tetragonal Al12Sr (I4/mmm), neutral missing Al atom (site 3 of 3), supercell size: 52 atoms, chemical potential limit: Al-rich
functional: rev-vdW-DF2
remark: doubtful: it includes the strain energy of another functional's geometry
E_f: 0.37 eV

tetragonal Ni5Ru4V4 (I4/m), (100) slab, 9.2 Å thick film
functional: r2SCAN meta-GGA
work function Φ: 4.27 eV

tetragonal Co4Ni (I4/m)
functional: MEAM (force field)
elastic stiffness c44: 101.6 GPa
polycrystalline Poisson's ratio ν (Hill average): 0.313
aggregate compressional wave velocity VP: 5.950 km/s
transverse elastic wave velocity in the polycrystal: 3.102 km/s
ΘD (elastic): 464.0 K

hexagonal ScZn2 (P63/mmc)
functional: HISS
density of electronic states g(E) within roughly 0.4 eV on either side of the Fermi level: 0.499 states/eV per atom